Calculated properties

Ni2SiAs [Pbca] | r²SCAN | K_0 157 GPa
Ta3Nb2Ge4(10-2) surface [P2_1/c] | r²SCAN | workfunction 4.07 eV
TiNb4Mo3(010) surface [Pmmm] | r²SCAN | surface formation energy 2.53 J m⁻²
ZrRhSb [F-43m] | r²SCAN+rVV10 | mass density 8.46 g cm⁻³ | energy above the convex hull of competing phases -296 meV atom⁻¹ | cohesive energy 5.96 eV per atom
Nb5Ru(131) surface [Cmmm] | r²SCAN | surface formation energy 2.44 J m⁻²
NiAl2S4 [P-3m1] | r²SCAN+U+rVV10 | computed E_g^dir 2.11 eV
Mn3Zn5 [Cmmm] | r²SCAN, by a search for non-collinear orders | total magnetic moment allowing for noncollinear order 3.70 μB per formula unit
Ta2Pt3S8 [Pbam] | r²SCAN+rVV10 | mass density 7.76 g cm⁻³ | energy above the convex hull of competing phases -17 meV atom⁻¹ | cohesive energy 5.45 eV per atom
Ta3Al2N [P4132] | r²SCAN+rVV10 | magnetic moment per atom 0.00 μB/atom
orthorhombic perovskite ScAlO3 | derived from HSE06, and from the study of doping limits (r²SCAN, against HSE06's band edges) | energy difference between the n-type and p-type doping limits 4.72 eV
Ag2HgSiSeS3 [Pc] | r²SCAN+rVV10 | ΔH_f -0.38 eV per atom
CdRu15C64O64 [C2/m] | HSE | computed energy band gap 2.85 eV
EuAl2Se4 [Cccm] | HSE | computed energy band gap 3.17 eV
ZnGaPS [R3m] | an optimally tuned hybrid with spin-orbit coupling | computed energy band gap 2.97 eV
ordered In0.875Al0.125P [F-43m], S interstitial | r²SCAN | S binding energy (one added atom) -0.68 eV | ΔV on adding one S atom 22.2 Å3 | change in the cell's net magnetic moment due to a single sulfur interstitial 0.00 μB
Ti2PtAl [I4/mmm], O interstitial | r²SCAN | O binding energy (one added atom) 5.55 eV | ΔV on adding one O atom 3.9 Å3 | change in the cell's net magnetic moment due to a single oxygen interstitial 0.68 μB